{"formula": "Zr–O bond-breaking step in the wet etching of ZrO2 (modeled by the Zr(OH)3-OZr(OH)3 cluster) by aqueous HO2⁻ with retention of the etchant's O–O bond", "case": "explicit solvation by 3 further H2O, 1 mol dm⁻³ etchant, mechanism in which the metal first coordinates the new ligand", "xc": "ωB97M-V/SMD//B3LYP-D4", "remark": "this method missed its lab check; in ωB97M-V/SMD it lies below a neighboring minimum, so is no barrier from that side; includes the metal's uptake of water; the metal may hold too few waters; forms with a further bridge, which can be much lower, were left out", "Gibbs energy of the second transition state relative to the separated reactants (H transfer, 25 °C) [kJ/mol]": -124.9}
{"formula": "the aqueous cleavage of the Ti-O bond of Ti(OH)F2-OTi(OH)3 (a cluster model of TiO2) by HF", "case": "3 further explicit waters, etchant at 1 mol/L, a path on which the metal first binds the new group", "xc": "PBE0-D3(BJ)/SMD//B3LYP-D4", "remark": "this method missed its lab check; no saddle was found, so a constrained structure stands in for it; includes the metal's uptake of water; the metal may hold too few waters; forms with a further bridge, which can be much lower, were left out", "Gibbs energy of the second transition state relative to the separated reactants (Ti-O breaks, 25 °C) [kJ/mol]": 23.1}
{"formula": "the aqueous oxidation of the In-P bond of In(OH)2(H2O)-PH2 (a cluster model of InP) by HO2⁻", "case": "3 further explicit waters, etchant at 1 mol/L, multistep oxidation", "xc": "PBE0-D3(BJ)/SMD//B3LYP-D4", "remark": "this method missed its lab check; in ωB97M-V/SMD it lies below a neighboring minimum, so is no barrier from that side; includes the metal's uptake of water; the metal may hold too few waters", "Gibbs energy of the second transition state relative to the separated reactants (In-O forms, 25 °C) [kJ/mol]": -342.0}
{"formula": "aqueous cleavage of the Ge-Si bond of Ge(OH)2-Si on an edge of a ten-atom cage cut from silicon and capped with H, as on a (100) face, with Si elsewhere (a cluster model of SiGe) by HF", "case": "3 additional explicit H₂O, etchant at 1 mol L⁻¹, associative reaction path", "xc": "PBE0-D3(BJ)/SMD//B3LYP-D4", "remark": "this method missed its lab check; no saddle was found, so a constrained structure stands in for it", "Gibbs energy of the second transition state relative to the separated reactants (Ge-Si breaks, 25 °C) [kJ/mol]": 128.7}
{"formula": "reaction Si(SiH3)2(OH)-SiH3 + H2O (Si-Si cleavage, aqueous, Si cluster model)", "case": "neat H₂O, associative path, 6 added explicit H₂O", "xc": "LC-ωPBE-D3(BJ)/SMD//B3LYP-D4", "remark": "this method missed its lab check", "Gibbs energy of the second transition state relative to the separated reactants (H transfer, 25 °C) [kJ/mol]": 104.3}
{"formula": "HF-assisted hydrolysis of the Si-O bond of Si(OH)3-OH in aqueous solution", "case": "3 additional explicit H₂O, etchant at 1 mol L⁻¹, associative reaction path", "xc": "PBE0-D3(BJ)/SMD//B3LYP-D4", "remark": "this method missed its lab check; in ωB97M-V/SMD it lies below a neighboring minimum, so is no barrier from that side", "Gibbs energy of the second transition state relative to the separated reactants (H transfer, 25 °C) [kJ/mol]": 72.7, "Gibbs energy of the third transition state relative to the separated reactants (H transfer, 25 °C) [kJ/mol]": 72.6, "Gibbs energy of the fourth transition state relative to the separated reactants (Si-O breaks and H transfer, 25 °C) [kJ/mol]": 65.4}
{"formula": "HF2⁻-mediated Sn–O bond cleavage in the Sn(OH)3-OSi(OH)3 cluster model of tin silicate in aqueous solution", "case": "explicit solvation by 3 further H2O, 1 mol dm⁻³ etchant, mechanism in which the metal first coordinates the new ligand", "xc": "LC-ωPBE-D3(BJ)/SMD//B3LYP-D4", "remark": "this method missed its lab check; includes the metal's uptake of water; the metal may hold too few waters; forms with a further bridge, which can be much lower, were left out", "Gibbs energy of the second transition state relative to the separated reactants (Sn-F forms and 2 H transfers, 25 °C) [kJ/mol]": -28.2, "Gibbs energy of the second intermediate relative to the separated reactants (with the bond whole and a new group other than water on the metal, 25 °C) [kJ/mol]": -69.5, "Gibbs energy of the third transition state relative to the separated reactants (Sn-O breaks, 25 °C) [kJ/mol]": -47.4}
{"formula": "neutral aqueous hydrolysis of Si(OH)3-F at the Si–F bond", "case": "neat H₂O, associative path, 6 added explicit H₂O", "xc": "PBE0-D3(BJ)/SMD//B3LYP-D4", "remark": "this method missed its lab check; in ωB97M-V/SMD it lies below a neighboring minimum, so is no barrier from that side", "Gibbs energy of the second transition state relative to the separated reactants (H transfer, 25 °C) [kJ/mol]": 32.4}
{"formula": "Si–O bond cleavage by aqueous HF2⁻ in the low-k organosilicate cluster model Si(CH3)F2-OSiH3", "case": "3 additional explicit H₂O, etchant at 1 mol L⁻¹, associative reaction path", "xc": "r²SCAN-D4/SMD//B3LYP-D4", "remark": "this method missed its lab check; the vibrations don't confirm a saddle", "Gibbs energy of the second transition state relative to the separated reactants (H transfer, 25 °C) [kJ/mol]": 35.4, "Gibbs energy of the third transition state relative to the separated reactants (Si-O breaks, 25 °C) [kJ/mol]": 46.1}
{"formula": "Si–Cl bond scission by HF2⁻(aq) in the Si(SiH3)3–Cl cluster representing a halogen-etched Si surface", "case": "2 additional explicit H₂O, etchant at 1 mol L⁻¹, associative reaction path", "xc": "ωB97M-V/C-PCM//B3LYP-D4", "remark": "this method missed its lab check; no saddle was found, so a constrained structure stands in for it", "Gibbs energy of the second transition state relative to the separated reactants (Si-Cl breaks, 25 °C) [kJ/mol]": -18.1}
{"formula": "the aqueous cleavage of the Ta-O bond of TaO(OH)2-OTaO(OH)2 (a cluster model of Ta2O5) by HF2⁻ with NH4⁺", "case": "3 further explicit waters, etchant at 1 mol/L, its parts already together, a path on which the metal first binds the new group", "xc": "r²SCAN-D4/SMD//B3LYP-D4", "remark": "this method missed its lab check; the vibrations don't confirm a saddle; includes the metal's uptake of water; the metal may hold too few waters; forms with a further bridge, which can be much lower, were left out", "Gibbs energy of the second transition state relative to the separated reactants (Ta-F forms, 25 °C) [kJ/mol]": -103.1}
{"formula": "the aqueous cleavage of the Si-O bond of Si(OH)F2-OSiH3 (a cluster model of SiO2) by H3PO4", "case": "2 further explicit waters, etchant at 1 mol/L, associative path", "xc": "ωB97M-V/C-PCM//B3LYP-D4", "remark": "this method missed its lab check; in ωB97M-V/SMD it lies below a neighboring minimum, so is no barrier from that side", "Gibbs energy of the second transition state relative to the separated reactants (H transfer, 25 °C) [kJ/mol]": 48.2, "Gibbs energy of the third transition state relative to the separated reactants (Si-O breaks, 25 °C) [kJ/mol]": 44.6}
{"formula": "the aqueous cleavage of the Si-Sb bond of SiH2(OH)-SbH2 (a cluster model of antimony-doped silicon) by F⁻ with NH4⁺", "case": "3 further explicit waters, etchant at 1 mol/L, its parts already together, associative path", "xc": "LC-ωPBE-D3(BJ)/SMD//B3LYP-D4", "remark": "this method missed its lab check; in ωB97M-V/SMD it lies below a neighboring minimum, so is no barrier from that side", "Gibbs energy of the second transition state relative to the separated reactants (Si-Sb breaks, 25 °C) [kJ/mol]": 28.1}
{"formula": "aqueous Si(SiH3)3–Br + H3O⁺ acid hydrolysis reaction (Si–Br cleavage, cluster model of Si following a halogen etch)", "case": "2 additional explicit H₂O, etchant at 1 mol L⁻¹, associative reaction path", "xc": "ωB97M-V/SMD//B3LYP-D4", "remark": "this method missed its lab check; no saddle was found, so a constrained structure stands in for it; probably too high, as the hydronium must stay beside the bond", "Gibbs energy of the second transition state relative to the separated reactants (Si-Br breaks, 25 °C) [kJ/mol]": 75.9}
{"formula": "the aqueous cleavage of the Si-N bond of SiF3-NHCH3 (a cluster model of SiCN) by water", "case": "3 further explicit waters, in pure water, associative path", "xc": "r²SCAN-D4/SMD//B3LYP-D4", "remark": "this method missed its lab check; a structure keeps a stray imaginary mode", "Gibbs energy of the second transition state relative to the separated reactants (H transfer, 25 °C) [kJ/mol]": 4.8}
{"formula": "attack of aqueous OH⁻ on the SiGe cluster model Si(OH)3-Si(SiH3)(GeH3)2 with cleavage of the Si–Si bond", "case": "3 additional explicit H₂O, etchant at 1 mol L⁻¹, associative reaction path", "xc": "LC-ωPBE-D3(BJ)/SMD//B3LYP-D4", "remark": "this method missed its lab check; in ωB97M-V/SMD it lies below a neighboring minimum, so is no barrier from that side", "Gibbs energy of the second transition state relative to the separated reactants (Si-Si breaks, 25 °C) [kJ/mol]": 22.0}
{"formula": "aqueous reaction Si(NH2)3-N(SiH3)2 + H3PO4 + H3O⁺ (Si–N cleavage, silicon nitride cluster model)", "case": "with 3 extra water molecules treated explicitly, 1 mol L⁻¹ preassembled etchant, via an associative pathway", "xc": "r²SCAN-D4/SMD//B3LYP-D4", "remark": "this method missed its lab check; in ωB97M-V/SMD it lies below a neighboring minimum, so is no barrier from that side", "Gibbs energy of the second transition state relative to the separated reactants (H transfer, 25 °C) [kJ/mol]": -85.6}
{"formula": "the aqueous cleavage of the Si-O bond of Si(OH)2F-OH by F⁻ with NH4⁺", "case": "3 further explicit waters, etchant at 1 mol/L, its parts already together, associative path", "xc": "ωB97M-V/C-PCM//B3LYP-D4", "remark": "this method missed its lab check; in ωB97M-V/SMD it lies below a neighboring minimum, so is no barrier from that side", "Gibbs energy of the second transition state relative to the separated reactants (2 H transfers, 25 °C) [kJ/mol]": 38.1}
{"formula": "cleavage of the Zr–O bond of ZrF3–OSi(OH)3, a molecular model of zirconium silicate, by HF together with H3O⁺ in water", "case": "3 additional explicit water molecules, 1 M preassociated etchant, incoming ligand binds to the metal first", "xc": "ωB97M-V/C-PCM//B3LYP-D4", "remark": "this method missed its lab check; in ωB97M-V/SMD it lies below a neighboring minimum, so is no barrier from that side; includes the metal's uptake of water; the metal may hold too few waters; forms with a further bridge, which can be much lower, were left out", "Gibbs energy of the second transition state relative to the separated reactants (H transfer, 25 °C) [kJ/mol]": -51.4}
{"formula": "rupture of the Si–N linkage of Si(NH2)2(OH)-NH2, a molecular model of silicon nitride, by HF together with H3PO4 in aqueous medium", "case": "with 3 extra water molecules treated explicitly, 1 mol L⁻¹ preassembled etchant, via an associative pathway", "xc": "ωB97M-V/SMD//B3LYP-D4", "remark": "this method missed its lab check; in ωB97M-V/SMD it lies below a neighboring minimum, so is no barrier from that side", "Gibbs energy of the second transition state relative to the separated reactants (2 H transfers, 25 °C) [kJ/mol]": -35.0, "Gibbs energy of the third transition state relative to the separated reactants (H transfer, 25 °C) [kJ/mol]": -75.2, "Gibbs energy of the fifth transition state relative to the separated reactants (2 H transfers, 25 °C) [kJ/mol]": -98.4}
{"formula": "reaction of the NH2O⁻ anion with Ge(SiH3)2(OH)–SiH3 (model compound for SiGe) that cleaves the Ge–Si linkage in water", "case": "3 additional explicit H₂O, etchant at 1 mol L⁻¹, associative reaction path", "xc": "ωB97M-V/SMD//B3LYP-D4", "remark": "this method missed its lab check; no saddle was found, so a constrained structure stands in for it", "Gibbs energy of the second transition state relative to the separated reactants (Ge-Si breaks, 25 °C) [kJ/mol]": 84.3}
{"formula": "the aqueous cleavage of the Hf-O bond of Hf(OH)3-OHf(OH)3 (a cluster model of HfO2) by H3PO4", "case": "4 further explicit waters, etchant at 1 mol/L, a path on which the metal first binds the new group", "xc": "ωB97M-V/SMD//B3LYP-D4", "remark": "this method missed its lab check; in ωB97M-V/SMD it lies below a neighboring minimum, so is no barrier from that side; includes the metal's uptake of water; the metal may hold too few waters; forms with a further bridge, which can be much lower, were left out", "Gibbs energy of the second transition state relative to the separated reactants (H transfer, 25 °C) [kJ/mol]": -133.3}
{"formula": "H3PO4-assisted hydrolysis of the Si–N bond in the silicon nitride cluster model Si(NH2)(OH)2-NH2 in aqueous solution", "case": "3 additional explicit H₂O, etchant at 1 mol L⁻¹, associative reaction path", "xc": "LC-ωPBE-D3(BJ)/SMD//B3LYP-D4", "remark": "this method missed its lab check", "Gibbs energy of the second transition state relative to the separated reactants (2 H transfers, 25 °C) [kJ/mol]": -19.8}
{"formula": "reaction of the OH⁻ anion with Al(OH)2(H2O)–AsH2 (model compound for AlAs) that cleaves the Al–As linkage in water", "case": "extra explicit H2O: 3, etchant: 1 mol/L, reaction type: hydrolysis", "xc": "ωB97M-V/C-PCM//B3LYP-D4", "remark": "this method missed its lab check; in ωB97M-V/SMD it lies below a neighboring minimum, so is no barrier from that side; includes the metal's uptake of water; the metal may hold too few waters", "Gibbs energy of the second transition state relative to the separated reactants (H transfer, 25 °C) [kJ/mol]": -81.8}